DFT results

Calculations on the ligand transfer F* + Ga(NMe2)3 → NMe2* + GaF(NMe2)2, which hands NMe2 to a top Mg atom (originally bonded to 5 F) on MgF2(110) (1.58 nm² cell) with RPBE//r²SCAN+rVV10 (remark: r2SCAN+rVV10 missed its lab check on barriers; a higher saddle may lie on the way; a lower path may exist) yield an energy barrier from the adsorbed state of 1.54 eV, a transition state energy with respect to the separated reactants of 1.61 eV, an E_TS − E_products(ads) of 0.09 eV and an overall energy barrier, desorption included (largest energy rise from any state to any later state) of 2.02 eV.